Task: estimate the r²SCAN result for GaP (F-43m) with Be on 6.25% of the Ga sites (1.5×10²¹ cm⁻³) (periodic array of neutral dopants, at the undoped r2SCAN lattice, no spin-orbit coupling) (remark: not checked against measurements).
Answer: host-core-aligned shift of the valence band maximum (VBM) with doping 0.092 eV, spectral weight PKm(k) of the valence band edge state 99 %, VBM weight on Be 1.1 %, ΔEC on doping (host-core aligned) 0.102 eV, Bloch spectral weight of the CB edge 98 % and Be character of the CBM 1.1 %

Q: What does LDA on PBEsol geometries give for randomly distributed substitutional Cu on W sites in WC (P-6m2) (W-site fraction 24%, overall site fraction 11.8/100)?
A: The N(EF) is 0.32 states/(eV atom).

Task: estimate the PBEsol result for the band of the O-H stretch of weakly hydrogen-bonded OH bonded to Si (the higher in wavenumber of 2 such; 2 modes per cell) at the reacting site after the step O-SiMe3* + AlCl3 → O-AlCl2* + SiMe3Cl (earlier: SiMe3(NMe2) binds at O-H and loses NMe2 as HNMe2) on Q³ α-cristobalite SiO2(101) surface (4.9 SiOH nm⁻²) (lateral cell size 1.6 nm²) (remark: the product may have lower forms).
Answer: average length of the bonds undergoing the stretching vibration 0.981 Å

Task: estimate the PBEsol ΔSCF on r2SCAN geometries result for Mg on Ga's site next to S on O's site in β-Ga2O3 (C2/m) (charge +1, on the Ga site with 6 O at 1.94 to 2.07 Å and the O site with 3 Ga at 1.84 to 1.94 Å, atom: Mg with 5 O at 1.97 to 2.11 Å and 1 S at 2.68 Å, part of the defect) (remark: such values missed their lab check, which had only other elements; the frozen core may make Mg's shifts 10 to 20% too large).
Answer: Mg 2p core-level shift with respect to Mg_Ga in the -1 charge state 0.97 eV

Task: estimate the r2SCAN on HSE06 geometries result for a pair made of Zr-site Ca and H in an interstitial position (Ca_Zr–H_i) in monoclinic ZrO2 (charge 0, spin 1/2, about C1 symmetry, nucleus: Zr with 7 O at 2.05 to 2.32 Å, 2.14 Å from the atom with the most spin) (remark: this charge is never the stable one; the isotropic part is numerically unsure by about 3 MHz; the isotropic part lacks core polarization; in a test radical the isotropic part was over 25% off the all-electron value).
Answer: a_iso(⁹¹Zr) 9.17 MHz

Task: estimate the r²SCAN result for an O atom (bonded to 3 In and 1 Zn; 2.71 Å from the defect) at an O vacancy (charge +2; the missing O was bonded to 2 In and 2 Zn; nearest metals In at 2.2 Å, Zn at 2.5 Å, Zn at 2.5 Å, Zn at 2.9 Å and Zn at 3.2 Å) in non-crystalline In–Ga–Zn oxide with [In]:[Ga]:[Zn] = 5:1:6 (remark: such values missed their lab check; a learned potential made the glass; includes a lasting rearrangement of the glass).
Answer: ¹⁷O quadrupolar coupling constant C_Q 2.38 MHz and quadrupole asymmetry parameter η 0.76

Task: estimate the r²SCAN result for Al-site Sc (Sc_Al) in CuAl2 (I4/mcm).
Answer: magnetic moment on the Sc atom 0 μ_B, nearest Sc–Cu separation 2.74 Å and nearest Sc–Al separation 2.87 Å

Task: estimate the HSE06 ΔSCF on r2SCAN+rVV10 geometries result for a C atom (in CH3; bonded to 3 H, and to Al of the surface) of reacted InMe3 (split into C2H6In (on O) and CH3 (on Al)) on bare amorphous Al2O3 (coverage 0.90 per nm²) (remark: its lab check passed, but had no case like this; one small patch, and a learned potential made the glass; other products may be lower).
Answer: C 1s BE (vs. E_vac of the adsorbate-free surface, one-point calibration to experiment) 289.08 eV

Q: What does rev-vdW-DF2 give for Hf(CH3O)(MeCp)(CH3) adsorbed on Si-terminated HfSi(210) (axes b < c < a)?
A: The Hf–O bond length in the adsorbate is 2.09 Å and the C–O bond length in the adsorbate is 1.43 Å.

Q: What does harmonic transition-state theory on r2SCAN+rVV10//rev-vdW-DF2 give for the surface reaction Si2H6(ads) → SiH3SiH2(ads) + H(ads) on Co/Si-terminated CoSi(100) initially covered with 8.5 Cl adatoms per nm² (simulation cell of 1.17 nm² in the surface plane) (remark: the same calculation in rev-vdW-DF2 missed its lab check on clean surfaces' barriers; the layer rearranges into a higher form than its reference, and a lower one may exist; the slab's lower magnetic state isn't used)?
A: The base-10 logarithm of the reaction probability per incident gas molecule at 300 °C, if not blocked by the layer is -9.7.

Task: estimate the DD-r2SCAN result for a pair made of Si-site Ti and H in an interstitial position (Ti_Si–H_i) in beta-Si3N4 (P63/m) (M_tot = 0 μ_B at q = +1, M_tot = 1 μ_B at q = 0, metastable state at q = 0).
Answer: generalized coordinate change ΔQ, charge states +1/0 1.09 amu^½ Å and maximum atomic displacement between charge states +1 and 0 0.11 Å

Q: What does G0W0@ωB97X-D3(BJ)//ωB97X-D3(BJ) give for gaseous GaCpMe (name: (cyclopentadienyl)(methyl)gallium) (remark: not checked against measurements)?
A: The BE of occupied level 7 (levels counted from the highest, degeneracies grouped) is 13.6 eV, the BE of occupied level 8 (levels counted from the highest, degeneracies grouped) is 14.0 eV, the BE of occupied level 9 (levels counted from the highest, degeneracies grouped) is 14.4 eV, the BE of occupied level 10 (levels counted from the highest, degeneracies grouped) is 17.3 eV, the BE of occupied level 11 (levels counted from the highest, degeneracies grouped) is 17.8 eV and the BE of occupied level 12 (levels counted from the highest, degeneracies grouped) is 21.7 eV.

Task: estimate the RPBE result for Cu on the Al site at the coincidence interface between NiAl(110) and Ta-terminated TaN(0001) in the WC structure (one solute per 1.51 nm² of interface, lattice-matched at 13:20 surface cells with a 16.1° twist, mismatch strain of 1.5% and -0.6% taken up by TaN) (remark: the same calculation in r2SCAN missed its lab check; an idealized interface, with no sites tried inside the TaN; the conductor would break within itself first).
Answer: solute-induced change in the work of separation per solute atom in the Rice-Wang model, solute on the TaN side after fracture (negative = embrittling) 1.26 eV

Q: What does r2SCAN+rVV10 give for rock salt AlN with In on 8.33% of the cation sites and Lu on 8.33% of the cation sites (stress-free, one quasi-random Al40In4Lu4N48 cell)?
A: The mean net Bader charge of Al is 2.53 e, the mean net Bader charge of Lu is 1.95 e, the mean net Bader charge of In is 1.71 e and the mean net Bader charge of N is -2.41 e.

Q: What does HSE06 (partly with r2SCAN force constants) + T-matrix and Boltzmann transport give for Al-site Ta (Ta_Al) in wurtzite AlN (q = +1, S = 1/2, n_def = 1 × 10²⁰ cm⁻³, no scattering by free electrons or holes) (remark: the same calculation in r2SCAN missed its lab check on dopants that give free carriers; the defect's scattering is probably a little low; leaves out scattering by the defect's spin or reorientation; from a small supercell, whose images affect the defect strongly; the force constants are rough)?
A: The average phonon-defect scattering rate at 2 THz due to force-constant changes only is 1.4 ns⁻¹, the average phonon-defect scattering rate at 3 THz due to force-constant changes only is 10 ns⁻¹, the average phonon-defect scattering rate at 4 THz due to force-constant changes only is 77 ns⁻¹, the average phonon-defect scattering rate at 6 THz due to force-constant changes only is 140 ns⁻¹, the average phonon-defect scattering rate at 8 THz due to force-constant changes only is 83 ns⁻¹ and the average phonon-defect scattering rate at 12 THz due to force-constant changes only is 64 ns⁻¹.

Task: estimate the RPBE result for diffusion of the pair of substitutional P and a vacancy on Ni sites along the Σ5 (310)[001] symmetric tilt grain boundary in CsCl-type NiAl (remark: not checked against measurements; a path might leave an antisite behind; a lower path may exist).
Answer: migration energy barrier in the [1-30] direction 3.50 eV, lowest-direction migration energy relative to bulk -0.67 eV and migration barrier in the easiest direction minus the bulk's, plus the segregation energy -2.57 eV